- Ti5Ir6Zn (space group Immm): HSE06 (remark: doubtful: it includes the strain energy of another functional's geometry) formation energy from the elements -0.97 eV/atom
- Ga3Al2N2P3 (space group I-4m2): HSE06 a-axis lattice constant 3.589 angstrom, c 24.95 angstrom
- Rh3Ga(100) slab (space group Pmmn), 8.7 Å film: HSE06 calculated bandgap energy 0.00 eV
- Zr4NiS8 (space group C2/m): r2SCAN Debye temperature ΘD from the average sound velocity 344.1 K
- PdAu (space group Pmma): r2SCAN calculated bandgap energy 0.00 eV
- Mg2Zn4S3Se3 (space group Cm), point defect S_Se^0 (next to 4 Zn), 48-atom cell: HSE06 calculated largest energy gap near the Fermi level 2.904 eV, calculated highest occupied to lowest unoccupied eigenvalue gap 2.904 eV
- Ag3AuS2 (space group Ibam), (010) surface, 6.3 Å film: HSE06 nearest-neighbor distance averaged over all atoms 2.471 angstrom, film thickness (nucleus to nucleus) 4.510 angstrom, shortest interatomic distance d_min 2.389 angstrom
- In2S3, sheet: PBEsol VBM depth below vacuum 6.76 eV
- half-Heusler ZrPdGe (space group F-43m), Nb substituting for Zr, 1 in 8: WC (remark: doubtful: it includes the strain energy of another functional's geometry) substitutional energy 1.91 eV
- Nb6C3N (space group R3), point defect V_Nb^0 (site 1 of 2), 40-atom cell: MS-PBEl N(E) within ~0.4 eV of EF 0.439 states/eV per atom
- InSb-IV (space group Cmcm), point defect Mg_In (site 1 of 2), 1 in 12: PBEsol a-axis lattice constant 6.016 angstrom, b-axis length 6.152 angstrom, c 17.47 angstrom, avg. dopant–NN distance (8 neighbors) 3.161 angstrom, relative variation of the volume per atom -1.123 %
- Zr4Co7Ge6 (space group Im-3m), point defect Al_Co (6-fold site), 1 in 14: LDA (remark: doubtful: it includes the strain energy of another functional's geometry) substitutional energy 1.83 eV